Computed values

When the reaction O-H* + Ru(EtCp)(dmpd) → O-Ru(EtCp)* + Hdmpd (Ru(EtCp)(dmpd) = (2,4-dimethylpentadienyl)(ethylcyclopentadienyl)ruthenium) on amorphous Al₂O₃ with 7.2 OH/nm² (A = 1.11 nm² per cell) is calculated with rev-vdW-DF2//r2SCAN+rVV10 (remark: r2SCAN+rVV10 missed its lab check on barriers; crowded by its periodic images; one patch of a glass that a learned potential made; the slab has a lower form), the activation barrier (from the adsorbed state) is 1.26 eV and the transition-state energy (relative to the separated reactants) is 0.17 eV.
We ran r2SCAN+rVV10 on the reaction B2H6(g) → BH3* + BH3(g) (dissociative adsorption; one BH3 stays on the Ge rest atom) at an adatom and the nearest rest atom (bare Ge and bare Ge) on clean adatom-covered Ge(111)-(2×2) surface (A = 1.66 nm² per surface cell) (remark: this method missed its lab check on barriers; the products lie above the transition state; the saddle covers only part of the step) and found that its activation barrier (from the adsorbed state) is 0.33 eV, its transition-state energy (relative to the separated reactants) is 0.04 eV and its overall barrier (largest rise from any state to a later one, desorption included) is 1.18 eV.
When the reaction SnCl4 → SnCl3* + Cl* on amorphous HfO₂ with 6.7 OH/nm² (A = 1.19 nm² per cell) is calculated with r2SCAN+rVV10 (remark: this method missed its lab check on barriers; one patch of a glass that a learned potential made), the activation barrier (from the adsorbed state) is 0.88 eV and the transition-state energy (relative to the separated reactants) is -1.36 eV.
When the etch step (*O)2SiF2 + HCl(g) → (*O)SiClF2 + *OH (HCl breaking the Si-O back bond; once the site has reacted with 1 HF) on amorphous SiO₂ with an OH coverage of 4.1 nm⁻² (initial bond lengths at one Si site: Si–F 1.57 and 1.57 Å, Si–O 1.61 and 1.61 Å, cell area 1.45 nm²) is calculated with rev-vdW-DF2//r2SCAN+rVV10 (remark: r2SCAN+rVV10 missed its lab check on barriers; one patch of a glass that a learned potential made; one site of one small amorphous model; the surface is metastable, as it has a lower form), the activation barrier (from the adsorbed state) is 1.34 eV, the transition-state energy (relative to the separated reactants) is 0.86 eV and the reverse barrier is 0.89 eV.
When the reaction SiMe3(OMe) → C4H11OSi* + H* (by C-H scission; SiMe3(OMe) = methoxytrimethylsilane) on bare copper(111) (A = 0.88 nm² per cell) is calculated with RPBE//r2SCAN+rVV10 (remark: r2SCAN+rVV10 missed its lab check on barriers), the activation barrier (from the adsorbed state) is 1.63 eV and the transition-state energy (relative to the separated reactants) is 2.23 eV.
We ran HSE06-D3(BJ)//r2SCAN+rVV10 on the etch step (*Si)Si(OH)3 + HF(g) → *SiH + SiF(OH)3(g) (HF breaking the last Si-Si back bond) on Si(111) with a monolayer of H (one on each outermost Si atom) (simulation cell of 1.15 nm²) (remark: r2SCAN+rVV10 missed its lab check on barriers) and found that its activation barrier (from the adsorbed state) is 1.75 eV, its transition-state energy (relative to the separated reactants) is 1.23 eV and its reverse barrier (from the adsorbed products) is 2.56 eV.
We ran r2SCAN+rVV10 on the etch step *WOCl3 + *Cl → WOCl4(g) (the W is an adatom, and takes Cl from the terrace) on (110) surface of tungsten carrying 5.3 Cl per nm² on the terrace (surface area of 1.13 nm² per cell) (remark: not checked against measurements) and found that its activation barrier is 0.77 eV, its reverse barrier (from an intermediate) is 0.27 eV and its overall barrier (largest rise from any state to a later one, desorption included) is 5.37 eV.
When the reaction OH* + BuSH → SBu* + H2O (BuSH = butanethiol) on β-Si₃N₄(0001) with 6.0 × 10¹⁴ cm⁻² OH and 6.0 × 10¹⁴ cm⁻² NH (A = 1.50 nm² per cell) is calculated with HSE06-D3(BJ)//r2SCAN+rVV10 (remark: r2SCAN+rVV10 missed its lab check on barriers; the slab has a lower form), the activation barrier (from the adsorbed state) is 2.42 eV and the transition-state energy (relative to the separated reactants) is 1.77 eV.
When the etch step ClF3(g) → ClF2 (near the surface, with no covalent bond to it) + F (on 1 S), where the ClF2 is held as an anion (ClF3 breaking its Cl-F bond) on monolayer MoS2 (surface area of 1.40 nm² per cell) is calculated with r2SCAN+rVV10 (remark: not checked against measurements), the activation barrier (from the adsorbed state) is 0.39 eV, the transition-state energy (relative to the separated reactants) is 0.03 eV, the reverse barrier is 0.44 eV and the overall barrier (largest rise from any state to a later one) is 0.39 eV.
We ran rev-vdW-DF2//r2SCAN+rVV10 on the reaction O-H* + Ru(tmm)(CO)3 → O-Ru(CO)3(tmm·H)* (Ru(tmm)(CO)3 = tricarbonyl(trimethylenemethane)ruthenium) on amorphous TiO₂ with 4.1 OH/nm² (A = 1.46 nm² per cell) (remark: r2SCAN+rVV10 missed its lab check on barriers; one patch of a glass that a learned potential made) and found that its activation barrier (from the adsorbed state) is 1.03 eV and its transition-state energy (relative to the separated reactants) is 0.35 eV.
When the reaction Si2H6(g) → Si2H5* + H* (dissociative adsorption) at two bonded surface atoms (bare Ge and bare Ge) on Si(110) with H termination away from the reaction site (A = 1.25 nm² per surface cell) is calculated with r2SCAN+rVV10 (remark: this method missed its lab check on barriers), the activation barrier (from the adsorbed state) is 0.61 eV, the transition-state energy (relative to the separated reactants) is 0.19 eV, the reverse barrier is 2.01 eV and the overall barrier (largest rise from any state to a later one) is 0.61 eV.
We ran RPBE//r2SCAN+rVV10 on the reaction SiH3CH3(g) → SiH2CH3* + H* (dissociative adsorption) at the two atoms of one dimer (bare Si and bare Si) on clean Si(001)-2×1, with one Sb atom in the nearest like top site that isn't bonded to the site (2.36 nm² cell) (remark: r2SCAN+rVV10 missed its lab check on barriers) and found that its activation barrier (from the adsorbed state) is 0.32 eV, its transition-state energy (relative to the separated reactants) is 0.30 eV and its reverse barrier is 1.98 eV.
We ran rev-vdW-DF2//r2SCAN+rVV10 on the reaction AcOH → OAc* + H* (by O-H scission; AcOH = acetic acid) on disordered RuO2 layer on Ru(0001), with 3.8 OH per nm² (a model of ruthenium's native oxide) (1.57 nm² cell) (remark: r2SCAN+rVV10 missed its lab check on barriers; a lower path may exist; its electronic state is in doubt; one patch of a glass that a learned potential made; the saddle may be that of another motion) and found that its activation barrier (from the adsorbed state) is 0.51 eV and its transition-state energy (relative to the separated reactants) is -0.72 eV.
We ran rev-vdW-DF2//r2SCAN+rVV10 on the reaction N (adatom) + As (top layer) → N (top layer) + As (adatom) (an adatom's exchange into the top layer) on clean GaAs(110) surface (A = 1.35 nm² per surface cell) (remark: not checked against measurements) and found that its activation barrier (from an intermediate) is 1.13 eV and its reverse barrier is 1.22 eV.
When the etch step *RuO + *Cl → RuOCl(g) (the Ru is an adatom, and takes Cl from the terrace) on (0001) surface of ruthenium carrying 1.0 Cl per nm² on the terrace (surface area of 1.01 nm² per cell) is calculated with rev-vdW-DF2//r2SCAN+rVV10 (remark: not checked against measurements; a higher saddle may lie on the way), the activation barrier is 0.43 eV and the reverse barrier (from the adsorbed products) is 0.46 eV.
We ran HSE06-D3(BJ)//r2SCAN+rVV10 on the reaction Hf(MeCp)2Me(OMe) → Hf(MeCp)2(OMe)* + Me* (Hf(MeCp)2Me(OMe) = methoxo(methyl)bis(methylcyclopentadienyl)hafnium) on amorphous WO₃ with 4.1 OH/nm² (model of the native oxide on W) (A = 1.46 nm² per cell) (remark: r2SCAN+rVV10 missed its lab check on barriers; a lower path may exist; one patch of a glass that a learned potential made) and found that its activation barrier (from the adsorbed state) is 1.34 eV and its transition-state energy (relative to the separated reactants) is -0.14 eV.
When the reaction Si-O + H2O → Si-OH + H-O of one molecule with one Si-O bond in amorphous phase of La₂Si₂O₇ (one site selected for a low-lying product, d(Si–O) = 1.62 Å, attacked Si with 4 O neighbors, leaving O with 1 Si and 2 La, ∠ at O = 100° and 145° from this bond) is calculated with r2SCAN+rVV10 (remark: barely checked against measurements; a learned potential made the glass; other bonds change too; probably about 0.2 eV too low, to judge by coupled cluster on molecules; the search is unsure in glasses with a metal; includes the molecule's move from another atom, where it may react more easily; a higher saddle may lie on the way), the activation barrier (from the molecule's lowest state beside the bond) is 1.18 eV.
When the reaction Si (adatom) + In (top layer) → Si (top layer) + In (adatom) (an adatom's exchange into the top layer) on clean InN(112̄0) surface (A = 1.40 nm² per surface cell) is calculated with rev-vdW-DF2//r2SCAN+rVV10 (remark: not checked against measurements), the activation barrier is 0.07 eV and the reverse barrier is 2.40 eV.
We ran rev-vdW-DF2//r2SCAN+rVV10 on the reaction O-H* + ZnMe2 → O-ZnMe* + CH4 (first ligand exchange) on hydroxylated β-Ga₂O₃ substrate, (010) face, OH site density 5.8 nm^-2 (terminal) and 5.8 nm^-2 (bridging) (A = 1.37 nm² per surface cell) (remark: r2SCAN+rVV10 missed its lab check on barriers) and found that its activation barrier (from the adsorbed state) is 0.39 eV, its transition-state energy (relative to the separated reactants) is -0.14 eV, its reverse barrier (from the adsorbed products) is 1.66 eV and its overall barrier (largest rise from any state to a later one, desorption included) is 0.39 eV.
When the reaction O-Hf(C5H5)(NMe2)2* + H2O → O-Hf(C5H5)(NMe2)(OH)* + HNMe2 (co-reactant's ligand exchange; following O-H* + HfCp(NMe2)3 → O-Hf(C5H5)(NMe2)2* + HNMe2; the grafted Hf is bonded to one O and one OH of the surface) on hydroxylated hexagonal La₂O₃(0001) with a surface OH concentration of 10.0 × 10¹⁴ cm⁻² (A = 1.20 nm² per surface cell) is calculated with rev-vdW-DF2//r2SCAN+rVV10 (remark: r2SCAN+rVV10 missed its lab check on barriers; the barrier may be largely the molecule's release from another site), the activation barrier (from the adsorbed state) is 0.22 eV, the transition-state energy (relative to the separated reactants) is -0.50 eV and the reverse barrier (from an intermediate) is 0.14 eV.
When the reaction BCl3 → BCl2* + Cl* (dissociative adsorption) on clean (111) surface of Ir (A = 1.02 nm² per surface cell) is calculated with rev-vdW-DF2//r2SCAN+rVV10 (remark: r2SCAN+rVV10 missed its lab check on barriers), the activation barrier (from the adsorbed state) is 0.09 eV, the transition-state energy (relative to the separated reactants) is -0.97 eV, the reverse barrier is 0.33 eV and the overall barrier (largest rise from any state to a later one) is 0.09 eV.
We ran rev-vdW-DF2//r2SCAN+rVV10 on the reaction aniline → C6H6N* + H* (by C-H scission) on Co(0001) surface with a full monolayer of hydrogen adsorbed at fcc sites (A = 0.84 nm² per cell) (remark: r2SCAN+rVV10 missed its lab check on barriers) and found that its activation barrier (from the adsorbed state) is 2.35 eV and its transition-state energy (relative to the separated reactants) is 1.73 eV.
When the reaction H2S(g) → SH* + H* (dissociative adsorption) at the two atoms of one dimer (bare As and bare As) on clean GaAs(001)-β2(2×4) (the dimer is a top one, 2.55 nm² cell) is calculated with r2SCAN+rVV10 (remark: this method missed its lab check on barriers; the saddle may be that of another motion), the activation barrier (from an intermediate) is 1.62 eV, the transition-state energy (relative to the separated reactants) is 0.54 eV and the reverse barrier (from an intermediate) is 1.03 eV.
When the etch step *AlBr2 + *Br → AlBr3(g) (the Al is an adatom, and takes Br from the terrace) on (111) surface of aluminum carrying 3.6 Br per nm² on the terrace (surface area of 1.10 nm² per cell) is calculated with RPBE//r2SCAN+rVV10 (remark: not checked against measurements), the activation barrier is 0.02 eV, the reverse barrier (from the adsorbed products) is 0.32 eV and the overall barrier (largest rise from any state to a later one, desorption included) is 0.30 eV.
When the ligand transfer O* + SiF4 → O-SiF3* + F*, which hands F to a top Mo atom (originally bonded to 6 O) on bare α-MoO3(010) (1.29 nm² cell) is calculated with HSE06-D3(BJ)//r2SCAN+rVV10 (remark: not checked against measurements; a lower path may exist; the slab may be too thin), the activation barrier (from the adsorbed state) is 1.41 eV, the transition-state energy (relative to the separated reactants) is 1.16 eV, the reverse barrier is 0.40 eV and the overall barrier (largest rise from any state to a later one) is 1.41 eV.